Simulation summary

Calculations on the polar Pca2₁ phase of Hf0.5Zr0.5O2 with 6.25 cat.% Sc and 3.12 cat.% W (zero stress, single Zr15Hf14Sc2WO64 SQS, homogeneous polarization switching via the tetragonal phase) with DFT-LDA (remark: not checked against measurements) yield a polarization switching barrier of 53.4 meV per formula unit, an energy offset of the reversed-polarization state from the starting state, without dopant migration of -1.3 meV per formula unit and a spontaneous polarisation along c, taken as half the switched charge of 56.5 μC cm⁻². Calculations on a Ti monovacancy paired with an interstitial N atom in TiAl2 [Cmmm] (with b the longer of the a and b axes) with RPBE (remark: not checked against measurements) yield a formation energy above that of the most favorable N site, at the Al-rich extreme where the formation energy of a native defect falls to zero of 0.15 eV, a formation energy above that of the most favorable N site, at the Ti-rich extreme where the formation energy of a native defect falls to zero of 1.55 eV and a formation energy above that of the most favorable N site, for chemical potentials at the middle of their allowed range of 0.85 eV. Calculations on an O atom (bonded to 4 In; 3.66 Å from the defect) at interstitial H (charge +1; as a hydroxyl; nearest metals In at 2.4 Å, In at 2.4 Å, In at 2.8 Å, In at 2.9 Å and In at 2.9 Å) in non-crystalline In-Ga oxide of metal composition In:Ga = 3:1 with r²SCAN (remark: such values missed their lab check; a learned potential made the glass; the sign means little, as η is near 1) yield a ¹⁷O quadrupolar coupling constant C_Q of -1.73 MHz and an EFG asymmetry parameter η of 0.99. With r²SCAN+rVV10, we obtain for the reaction TiCl4 → TiCl3* + Cl* (dissociative adsorption) on bare Ti(0001) (1.19 nm² cell) (remark: other bonds change too; r2SCAN+rVV10's magnetism here may be an artefact) a TS bond length of the Ti–Cl bond that is cleaved of 2.61 Å and a lower bound on ν_imag at the transition state of 56 cm⁻¹. With B3LYP-D4/C-PCM with no outer waters, we obtain for [Co(C2H4NO2)2(H2O)2]⁺(aq) (octahedral, singlet, ligand bound by 2 amine N and 2 carboxyl O; ligand, in any protonation state: glycinate) an O–H bond length for the most positively charged H of 0.973 Å, a vibrational zero-point energy of 515.6 kJ mol⁻¹ and a cobalt coordination number (CN) of 6. Calculations on cubic BN (F-43m) with C at 6.25% of the N positions and a dopant density of 5.3 × 10²¹ /cm³ (neutral dopants in a periodic supercell, undoped r2SCAN lattice parameters, without SOC) with TASK on r²SCAN geometries (remark: not checked against measurements; the Fermi level is uncertain) yield an energy difference between the valence band edge and the Fermi level (Ev − EF) of 0.391 eV and a distance of the Fermi level below the bottom of the conduction band of 5.463 eV. With PBEsol ΔSCF on r²SCAN+rVV10 geometries, we obtain for a C atom (bonded to H, 2 C and Co, and to Ir of the surface) of intact adsorbed CoCp2 on bare Ir(111) (coverage 0.98 per nm²) (remark: its lab check passed, but had no case like this; partly dissociated, with a bond stretched by over 18%; may be in another magnetic state) a C 1s core-level binding energy (CLBE, Fermi-level reference, aligned to one measured peak) of 284.21 eV. With HSE06//r²SCAN+rVV10, we obtain for a single In adatom on 4H-SiC(0001), with one H on each top Si atom (remark: the same calculation in r2SCAN+rVV10 missed its lab check on barriers) a minimum activation energy for surface diffusion by hopping of 0.008 eV.